Computed values

At the r2SCAN ΔSCF on r2SCAN+rVV10 geometries level, a W atom (in F4W; bonded to 4 F, and to Ru of the surface) of the adsorbed product of the step WF5* → WF4* + F* (earlier: WF6 dissociates at its bond to F) on bare Ru(0001) surface (coverage 0.99 per nm²) (remark: not checked against measurements; the product may have lower forms; less sure for a transition metal in a compound) shows a W 4f7/2 binding energy shift relative to W bonded to 6 F in gas-phase WF6, with the work function of the adsorbate-free surface added of -7.12 eV, an initial-state W 4f7/2 binding energy shift (vs. W bound to 6 F in gaseous WF6, work function of the adsorbate-free surface added) of -2.87 eV and a core-hole relaxation component of the tungsten 4f7/2 binding energy shift relative to W bonded to 6 F in an isolated WF6 molecule, vacuum-aligned by adding the work function of the adsorbate-free slab of -4.25 eV.